Computed values

Task: estimate the r2SCAN+D4 result for LiH3O2 (space group No. 12) (biaxially strained by +1.5% in the (001) plane) (remark: doubtful).
Answer: directional harmonic mean hole mass ⟨1/m_h*⟩⁻¹ 3.407 m0

Q: What does MGGAC give for Mg2La3LuO8 (space group Amm2) (remark: doubtful)?
A: The directional harmonic mean hole mass ⟨1/m_h*⟩⁻¹ is 2.021 m0.

Q: What does r2SCAN+D3(BJ) give for C14H12Br4 (space group No. 2) (pressurized to 0.5 GPa) (remark: doubtful)?
A: The directional harmonic mean hole mass ⟨1/m_h*⟩⁻¹ is 1.640 m0.

Task: estimate the r²SCAN result for M'-TaLuO4 (space group No. 13) (biaxially strained by -1% in the (100) plane).
Answer: directional harmonic mean hole mass ⟨1/m_h*⟩⁻¹ 1.903 m0, energy difference ΔE with respect to the unstrained lattice 2.653 meV atom⁻¹ and half-trace of the in-plane stress tensor (compression negative) -2.961 GPa

Q: What does r²SCAN give for Hg2CdS2Se (space group No. 36) (remark: doubtful: the gap is so narrow that the bands may be inverted)?
A: The directional harmonic mean hole mass ⟨1/m_h*⟩⁻¹ is 0.115 m0.

Q: What does r²SCAN give for RhC6N6H3 (space group No. 162) (biaxially strained by +1.2% in the (0001) plane)?
A: The directional harmonic mean hole mass ⟨1/m_h*⟩⁻¹ is 2.872 m0, the energy difference ΔE with respect to the unstrained lattice is 0.198 meV atom⁻¹ and the half-trace of the in-plane stress tensor (compression negative) is 0.192 GPa.

Q: What does DFT-LDA give for C5H5BrClN (space group No. 29) (pressurized to 1.5 GPa) (remark: doubtful)?
A: The directional harmonic mean hole mass ⟨1/m_h*⟩⁻¹ is 3.271 m0.

Q: What does r²SCAN give for Cs2GeCl5Br (space group I4mm) (remark: doubtful)?
A: The directional harmonic mean hole mass ⟨1/m_h*⟩⁻¹ is 1.545 m0.

Task: estimate the TASK result for NaNCO (space group No. 160) (biaxially strained by -1.2% in the (0001) plane).
Answer: directional harmonic mean hole mass ⟨1/m_h*⟩⁻¹ 2.732 m0

Q: What does DFT-LDA give for ordered Ga0.25Al0.75As (space group No. 215)?
A: The directional harmonic mean hole mass ⟨1/m_h*⟩⁻¹ is 0.199 m0.

Q: What does r²SCAN give for tetragonal scheelite VBiO4 (space group No. 88)?
A: The directional harmonic mean hole mass ⟨1/m_h*⟩⁻¹ is 1.173 m0.

Task: estimate the HSE result for TiK2PoO6 (space group No. 225) (remark: doubtful).
Answer: directional harmonic mean hole mass ⟨1/m_h*⟩⁻¹ 1.243 m0